First-principles data

r2SCAN with HSE06 band edges gives a substitutional magnesium impurity at the gallium site (Mg_{Ga}) in monoclinic La2GaN3 in C2/c, #15 (in equilibrium with the phases into which the crystal would decompose) (remark: further charges may be stable) a defect formation energy at mid-gap of 0.63 eV.

r2SCAN with spin–orbit coupling gives orthorhombic MnCo4Al3 in Pmmm, #47 a magnetocrystalline anisotropy constant of 0.40 MJ/m³, an E_MCA of 0.046 meV per magnetic atom, an anisotropy field of 1.7 T, a dimensionless magnetic hardness (κ) of 1.20 and an upper limit of the energy product of 70 kJ/m³.

r2SCAN predicts that monoclinic K8O4Br in C2/m, #12 has a spin stiffness D of 93 meV Å² and a micromagnetic exchange stiffness of 0.09 pJ/m.

r2SCAN with spin–orbit coupling predicts that orthorhombic Ba2YGeS5 in Cmc2_1, #36 (remark: The undoped crystal's own electrons and holes change the coefficient by 10 μV/K or more up to 10²¹ per cm³ at 300 K, up to 10²¹ at 600 K and up to 10²¹ at 900 K, and the second set's often at heavier doping and lower temperature too. Those values, of which some even have their sign reversed, hang on the overlap, and on giving electrons and holes the same relaxation time. r2SCAN can close a real gap) has a thermoelectric power of the undoped crystal parallel to the a axis at room temperature of 0 μV/K and an undoped b-axis Seebeck coefficient at room temperature of -3 μV/K.

r2SCAN gives the 193Ir Mössbauer spectrum of Zr4IrZn in I422 a quadrupole splitting ΔEQ of Ir of -0.64 mm/s, an Ir-site Vzz of -4.13 ×10²¹ V/m² and an Ir quadrupolar asymmetry parameter ηQ of 0.00.

r2SCAN+rVV10 predicts that monoclinic K2CeBiTe4 in P2/m, #10 has a calculated band-gap energy of 0.86 eV.

r2SCAN gives NbW7 in P4/mmm an energy width ΔE of the hyperbolic window of 0.00 eV.

r2SCAN gives Mg2NiH4 in C2/c (at 300 K) a percent of heat-carrying phonon scattering due to four-phonon processes of 24.

r2SCAN with HSE06 band edges gives Sm on Ba's site in Ba3P6O6N8 in P-3 (site 1a at 0 0 0) (remark: 4f levels left out) an Ec − ε(1-/3-) of 1.89 eV.

r2SCAN+U gives rhombohedral CuCrF6 in R-3, #148 (at 600 K) a lattice thermal conductivity of 6.3 W m-1 K-1, an isotopically pure κph of 6.4 W m-1 K-1, a κ_lat (grain size 100 nm) of 5.4 W m-1 K-1, a thermal diffusivity due to phonons of 1.8 mm²/s, an isochoric volumetric heat capacity of 3.54 MJ/(m³ K) and an anharmonic linewidth/frequency (heat-capacity-weighted, %) of 4.3.

r2SCAN with spin–orbit coupling predicts that AlB2-type chromium diboride in P6/mmm, #191 has a magnetocrystalline anisotropy constant of 0.12 MJ/m³ and an E_MCA of 0.018 meV per magnetic atom.

r2SCAN+rVV10 gives NbP(001) (I4_1md) grown on PdGe(111) (Pnma) (remark: the work of separation and contact potential missed their lab checks) a W_sep of 1.92 J m-2 and a work function of the film minus that of the substrate of 0.05 eV.

r2SCAN+U gives monoclinic NiV(PO4)2 in P2_1/m, #11 a vib. entropy (50 K) of 6 J/(mol K).

r2SCAN predicts that La5MgZn6 in Immm has a Curie point temperature of 21 K and an asymptotic Curie temperature of 27 K.

r2SCAN gives half-Heusler YNiSb an electron polaron effective mass of 0.74 m_0.

HSE06 gives CB electrons in low-temperature Ru2Ge3 a thermopower at 600 K for a doping level of 1e+18 cm⁻³ of -732 μV/K, a thermopower at 600 K for a doping level of 1e+19 cm⁻³ of -538 μV/K, a thermopower at 600 K for a doping level of 1e+20 cm⁻³ of -341 μV/K and a thermopower at 600 K for a doping level of 1e+21 cm⁻³ of -157 μV/K.

r2SCAN predicts that trigonal BaMnRuO6 in P312, #149 has a Curie point temperature of 106 K, a magnetic transition temperature (MFA) of 265 K, an asymptotic Curie temperature of -158 K and a spin wave (SW) bandwidth WSW of 73 meV.

r2SCAN gives cubic VCr3 in Fm-3m, #225 (remark: may be wrong, to judge by measurements) a spin stiffness D of 11800 meV Å² and a micromagnetic exchange stiffness of 45 pJ/m.

r2SCAN with spin–orbit coupling gives tetragonal V2CrCo in P4/mmm, #123 an orbital moment per Cr atom (M ∥ c) of -0.004 Bohr magnetons.

r2SCAN gives ErRe2 in P63/mmc a lowest bulk plasmon energy of 17.22 eV.

r2SCAN with spin–orbit coupling gives tetragonal NiPdCuAu in I-4m2, #119 a magnetocrystalline anisotropy constant of 0.023 MJ/m³ and an E_MCA of 0.0080 meV per magnetic atom.

HSE06 with spin–orbit coupling gives orthorhombic MgOs3B4 in Cmcm, #63 a S_undoped(300 K) of 0 μV/K, a S_undoped(600 K) of -2 μV/K and a S_undoped(900 K) of -2 μV/K.

r2SCAN+U gives triclinic BaDyFe4O7 in P1, #1 a 1D u_rms(Ba) at 0 K of 0.041 Å, a 1D u_rms(Dy) at 0 K of 0.032 Å, a 1D u_rms(Fe) at 0 K of 0.046 Å and a 1D u_rms(O) at 0 K of 0.062 Å.

r2SCAN with HSE06 band edges predicts that a substitutional carbon impurity at the oxygen site (C_{O}) in α-neodymium metaborate (site 8f at 0.1 0.31 0.99, in the growth that favours it most) (remark: further charges may be stable) has a defect formation energy at mid-gap of 3.76 eV.